Calculated properties

1. the gas-phase protolysis CoCl2 + HI → CoClI + HCl: PBE0-D3(BJ)//ωB97X-D3(BJ) (remark: the same calculation in ωB97M-V missed its lab check on transition metals' reaction enthalpies) ΔH_rxn at 298 K -18.0 kJ mol⁻¹
2. the gas-phase dissociation IrCl(OH)⁻ → IrCl⁻ + OH: ωB97M-V//ωB97X-D3(BJ) (remark: not checked against measurements; a ground state's spin is unsure) ΔE of dissociation at 0 K 4.48 eV
3. diamond cubic Si [Fd-3m, No. 227], In–Se defect pair (In_{Si}–Se_{Si}), in the q = +1 charge state: DFT (r2SCAN) (remark: such values missed their lab check; one k-point can split like atoms by about 0.3 eV; the frozen core may make Si's shifts 10 to 20% too large) average initial-state Si 2p core-level shift (CLS, binding-energy scale) from pristine bulk for 3 atoms in the shell 3.1 Å from the defect center, lower in value of the shell's 2 environments -0.15 eV, silicon 2p initial-state chemical shift in binding energy, referenced to the perfect lattice and averaged over the 3 atoms in the higher-valued of 2 distinct sets lying 3.1 Å from the centre of the defect 1.20 eV, ΔEB(Si 2p) relative to the perfect crystal (initial state, mean of 5 atoms 4.0 Å from the defect centre) 0.41 eV, average initial-state Si 2p core-level shift (CLS, binding-energy scale) from pristine bulk for 3 atoms in the shell 4.9 Å from the defect center, lower in value of the shell's 2 environments 0.14 eV, silicon 2p initial-state chemical shift in binding energy, referenced to the perfect lattice and averaged over the 3 atoms in the higher-valued of 2 distinct sets lying 4.9 Å from the centre of the defect 0.37 eV
4. Al(acac)I adsorbed on Al/Co-terminated CoAl(110), acac: acetylacetonate: rev-vdW-DF2 (remark: a pose with a barely broken bond is lower; some starts fell apart, so it may be short-lived) shortest Al–Co bond length between adsorbate and surface 2.27 Å, shortest I–Co bond length between adsorbate and surface 2.70 Å, longest intra-adsorbate C-C bond length 1.49 Å, internal Al-O bond length of the adsorbate 1.84 Å, internal C-O bond length of the adsorbate 1.30 Å, internal Al-I bond length of the adsorbate 2.73 Å
5. bulk CaF2 crystal [Fm-3m], etch reaction CaF2(s) + Hhfac(g) → CaF(hfac)(g) + HF(g): rev-vdW-DF2//r²SCAN+rVV10 (remark: only r2SCAN+rVV10 has a lab check's verdict) energy change of the overall reaction per etched atom 3.38 eV
6. adsorbate-free Ru(0001), surface Ru atom (bonded to 9 Ru, and to O and Ru of the adsorbate; 0.1 Å above the adsorbate-free surface's top heavy atom; one of 2 alike) beside reacted RuO4 (split into O2Ru (on Ru) and 2 × O (on Ru)), θ = 0.99 nm⁻²: r²SCAN on r²SCAN+rVV10 geometries (remark: other products may be lower) ground-state QTAIM charge of Ru 0.18 e, Q_Bader of Ru (final state, incl. core-hole charge) -0.13 e
7. alpha-quartz SiO2 [P3221], S on O's site, net spin 1 μB at charge +1 and 0 μB at charge 0: DD-r²SCAN + one-dimensional multiphonon theory with HSE06 coupling (remark: such values missed their lab check badly, and real capture can be far faster) hole capture cross section by direct multiphonon emission at 300 K for the defect in charge state 0 7.2e-23 cm²
8. intermediate in the aqueous oxidation of the Si-C bond of Si(OH)3-CH2SiH3 (a cluster model of SiC or SiCO) by H2O2 with F⁻, 3 further explicit waters, etchant at 1 mol/L, its parts already together, multistep oxidation; at this point: adduct: ωB97M-V/SMD//B3LYP-D4 WBI(Si–C_leaving) 0.73, partial charge on the central Si from IAO population analysis 1.77 e, partial charge on the leaving carbon from intrinsic atomic orbital analysis -1.11 e